Calculations on tetragonal W2Mo2GeSi7 (space group P4mm, No. 99) (-2.4% equibiaxial strain in (001)) with PBE yield a volume of 13 Å³/atom. With PBE+D3(BJ), we obtain for VSSe (space group P-6m2) (spins alternating (0001) planes) a volume of 18 Å³/atom. Calculations on orthorhombic NiPdGeSi (space group Pmn21, No. 31) with SevenNet-0 (machine-learned potential) (remark: doubtful: it relaxed to a cell whose proportions differ from the given one's by over 8%) yield a volume of 14 Å³/atom. Calculations on tetragonal WMoSi4 (space group P4/mmm, No. 123) with PET-OMat-S (machine-learned potential) yield a volume of 14 Å³/atom. With PBEsol, we obtain for monoclinic Cd3MgSn2O8 (space group Pm, No. 6) (-1% equibiaxial strain in (100)) a volume of 12 Å³/atom. Calculations on monoclinic Eu3La3Al22 (space group Cm, No. 8) with PBE+U yield a volume of 21 Å³/atom. With SevenNet-l3i5+D3(BJ) (machine-learned potential), we obtain for tetragonal RbLiMgF4 (space group P4/mmm, No. 123) (at 8 gigapascals) a volume of 13 Å³/atom. Calculations on tetragonal La2NiIn5Ga5 (space group I-4m2, No. 119) (+1.6% equibiaxial strain in (001)) with PBE yield a volume of 24 Å³/atom.